Computed values

gaseous GaMe2(NEtMe), name: (ethylmethylamido)dimethylgallium
functional: G0W0@ωB97X-D3(BJ)//ωB97X-D3(BJ)
remark: not checked against measurements
vertical ionization energy from occupied level 14 (counted from the HOMO, degenerate levels as one): 22.0 eV
vertical ionization energy from occupied level 15 (counted from the HOMO, degenerate levels as one): 23.6 eV
vertical ionization energy from occupied level 16 (counted from the HOMO, degenerate levels as one): 25.2 eV
vertical ionization energy from occupied level 17 (counted from the HOMO, degenerate levels as one): 27.2 eV